Calculations on orthorhombic Ga2 Ru1 in Fddd with HSE06 yield a calculated band gap Eg of 0.58 eV. When it is measured, the optical gap is 0.85 eV (298 K).
Calculations on cubic Ir1 Os1 Sc2 in Fm-3m with r2SCAN yield a calculated band gap Eg of 0.00 eV.
Calculations on hexagonal B2 Ca1 Cu1 Pt6 in P6/mmm with r2SCAN yield a calculated band gap Eg of 0.00 eV.
With HSE06, we obtain for Ca2MnVO6 in P-1 a calculated band gap Eg of 1.21 eV.
Calculations on KSrYCl6 in P-31c with r2SCAN+rVV10 yield a calculated band gap Eg of 5.74 eV.
With HSE06, we obtain for rhombohedral Cs2 Cu2 H6 Sr1 in R-3m a calculated band gap Eg of 2.98 eV.
Calculations on triclinic C10H14B2CdCl4N2O4 in P-1 with HSE06 yield a calculated band gap Eg of 4.12 eV.
With HSE06, we obtain for rhombohedral Ce4 O8 S2 U1 in R-3m a calculated band gap Eg of 0.00 eV.